First-principles data

formula & symmetry & system & functional & remark & result \\
\hline
tetragonal TaNbCN & P4/mmm & +1.2% (100) biaxial strain & BLYP & - & volume per atom 11.7 Å³/atom \\
ordered Hf$_{0.5}$Zr$_{0.5}$SSe & - & two-dimensional (2D) nanosheet, in-plane ε$_{xx}$ = ε$_{yy}$ = +3% & optB88-vdW & - & calculated energy band gap 1.07 eV \\
monoclinic TiPdTe$_{4}$ & P2/m & - & rVV10 & - & theoretical density 6.628 g/cm3; mean distance to the closest neighbouring atom 2.776 Å; unit-cell parameter a 6.089 Å; cell parameter along the b axis 4.003 Å; unit cell dimension c 6.833 Å; interaxial angle β in the conventional cell 90.15 ° \\
tetragonal In$_{5}$GaP$_{6}$ & P-4m2 & +2% strain applied along the [001] axis & GGA-PBEsol & - & volume per atom 24.5 Å³/atom \\
orthorhombic CoMnCS & Pmn2$_{1}$ & - & HSEsol & - & calculated energy band gap 0.00 eV \\
Zn4S2SeTe & P3m1 & P3m1 order with 10% unlike pairs & GGA-PBE & doubtful: it includes the strain energy of another functional's geometry & configurational energy relative to the ordered P3m1 structure containing 20% unlike pairs -1.290 meV/atom \\
ordered SnS$_{1.5}$Se$_{0.5}$ & - & two-dimensional (2D) nanosheet & HSE06@PBE & - & calculated energy band gap 1.00 eV \\
rhombohedral ordered Hf$_{0.6}$Zr$_{0.4}$N & R-3m & - & PET-OMat-S (machine-learned potential) & - & lowest q = 0 optical phonon frequency ν$_{opt}$ (minus sign if imaginary) 79.09 cm^-1 \\
trigonal Ga$_{2}$AlAs$_{3}$ & P3m1 & - & PET-OMat-S (machine-learned potential) & - & volume per atom 23.7 Å³/atom \\
tetragonal Al$_{2}$NP & P-4m2 & - & r²SCAN & - & calculated energy band gap 0.00 eV \\
cubic AgRu$_{3}$ & Pm-3m & - & GGA-PBEsol & - & K$_{0}$ 265 GPa \\
ZrGe2SiO8 & Imm2 & - & LDA & - & heat of formation -2.61 eV per atom \\
rhombohedral ordered In$_{0.4}$Ga$_{0.6}$As & R3m & -0.75% (0001) biaxial strain & GGA-PBEsol & - & strain energy E$_{s}$ 1.171 meV/atom; half-trace of the in-plane stress tensor (compression negative) -1.017 GPa \\
CuZn2GaS4 & I-42m & +2% uniaxial strain along [001], other dimensions held & r²SCAN & - & static k value 9.3 \\
rhombohedral AlInO$_{3}$ & R3c & -1.6% (0001) biaxial strain & AM05 & - & m$_{h}$* (harmonic average over directions) 2.126 mₑ \\
Co5N8 & F-43m & on the lattice of Co5O8 & GGA-PBEsol & - & total magnetic moment per atom 0.09 Bohr magnetons per atom \\